First-principles data

Calculations on Sb substituting for P in EuAgP in P63/mmc (1 in 8) with DFT-PBEsol yield a substitution energy of 0.6 eV.
With SOGGA11, we obtain for Hg_Ga (next to 5 Ga, 1 Sn and 6 Ti) in Ti4Ga5Sn in P4/m (substituted fraction x = 1/15) (remark: doubtful: it includes the strain energy of another functional's geometry) a substitution energy of 0.5 eV.
With DFT-PBEsol, we obtain for As_Si (5-fold site) in YIrSi3 in I4mm (substituted fraction x = 1/15) a substitution energy of 0.3 eV.
Calculations on S substituting for Sb in Ga5AlAs5Sb in Cm (1 in 4) with DFT-r2SCAN (remark: doubtful) yield a substitution energy of -0.4 eV.
With DFT-HSE06, we obtain for Bi_Te (6-fold site) in AgTeO3 in P21/m (substituted fraction x = 1/8) (remark: doubtful: it includes the strain energy of another functional's geometry) a substitution energy of 2.2 eV.
With DFT-HSE06, we obtain for Sn substituting for Sb in Nb2CSb in R-3m (1 in 13) (remark: doubtful) a substitution energy of 0.1 eV.
Calculations on As_Ru in Ru2Al3 in I4/mmm (substituted fraction x = 1/10) with DFT-HSE06 yield a substitution energy of 3.3 eV.
With DFT-PBEsol, we obtain for V substituting for Mn in MnNiCu2 in I4/mmm (1 in 9) a substitution energy of 0.1 eV.
With DFT-r2SCAN, we obtain for Mn_Cu (next to 2 Al, 6 Cu, 2 Ni and 2 Pt) in Pt2Ni2Cu5Al in C2 (substituted fraction x = 1/15) a substitution energy of -0.4 eV.
With SevenNet-l3i5 (machine-learned potential), we obtain for Mo_Cr in V4CrMn3 in P4/mmm (substituted fraction x = 1/4) a substitution energy of 0.3 eV.
With DFT-r2SCAN, we obtain for Ni substituting for Tl (site 1 of 2) in RbScTl2Cl6 in R3 (1 in 6) a substitution energy of 2.5 eV.
With DFT-r2SCAN, we obtain for Ca_Y in YB4 in P4/mbm (substituted fraction x = 1/8) a substitution energy of 1.0 eV.
With DFT-PBEsol, we obtain for Ni substituting for In in AuIn2 in Fm-3m (1 in 16) (remark: doubtful) a substitution energy of 1.4 eV.
With PET-OMAD-S (machine-learned potential), we obtain for Te_S (site 2 of 2) in La8As3PS4 in R-3m (substituted fraction x = 1/8) a substitution energy of 1.6 eV.
Calculations on Ge_Sn (site 4 of 5) in AuCu6Sn5 in Pm (substituted fraction x = 1/10) with DFT-PBEsol yield a substitution energy of 0.0 eV.
With MS0, we obtain for Te_As in chalcopyrite CdGeAs2 (substituted fraction x = 1/16) (remark: doubtful: it includes the strain energy of another functional's geometry) a substitution energy of 0.6 eV.
Calculations on Sn_V in A15-type V3Ge (substituted fraction x = 1/24) with r2SCAN+rVV10 yield a substitution energy of 1.2 eV.
Calculations on Nb_Ta in TaIr5Al4 in P4/mmm (substituted fraction x = 1/4) with DFT-PBEsol yield a substitution energy of 0.0 eV.
With WC, we obtain for Rh substituting for Ti (11-fold site) in Ti in P6/mmm (1 in 36) (remark: doubtful: it includes the strain energy of another functional's geometry) a substitution energy of -1.2 eV.
Calculations on In_Al in LaYAl2 in P4/mmm (substituted fraction x = 1/16) with PET-OMat-S (machine-learned potential) yield a substitution energy of -0.2 eV.
Calculations on Zn_Al (11-fold site) in MgPtAl5 in P4/mmm (substituted fraction x = 1/20) with r2SCAN+SOC (remark: doubtful) yield a substitution energy of 0.2 eV.
Calculations on N_P (site 2 of 2) in Hg2Ge2P3As in C2 (substituted fraction x = 1/12) with DFT (LDA) (remark: doubtful: it includes the strain energy of another functional's geometry) yield a substitution energy of 0.8 eV.
With DFT-r2SCAN, we obtain for Ge substituting for V (12-fold site) in V3B2 in P4/mbm (1 in 18) a substitution energy of 1.3 eV.
With PET-OMat-S (machine-learned potential), we obtain for Ir_Pt (site 2 of 3) in Pt3Si in C2/m (substituted fraction x = 1/24) a substitution energy of 0.5 eV.